{"formula": "copper (Cu)", "sg": "Fm-3m", "case": "Au impurity on the (111) surface, unreconstructed stepped (332) slab, type-B close-packed step edge with a triangular microfacet, terraces 11.7 Å across, terrace-adsorbed Au in the fcc hollow position, 7.6 Å of step per adatom", "xc": "GGA-PBEsol", "height relative to the unrelaxed terrace [angstrom]": 1.95, "minimum Au-Cu distance [angstrom]": 2.49}
{"formula": "ruthenium metal (Ru)", "sg": "P6_3/mmc", "case": "S atom adsorption on the (0001) surface, S in a mid-terrace fcc site, bound to 3 terrace Ru atoms, one S per 8.1 Å of step, close-packed A step (square microfacet), unreconstructed vicinal (01-19) surface, alternating A and B steps, mean terrace width 10.5 Å", "xc": "GGA-PBEsol", "height relative to the unrelaxed terrace [angstrom]": 1.71, "minimum S-Ru distance [angstrom]": 2.31}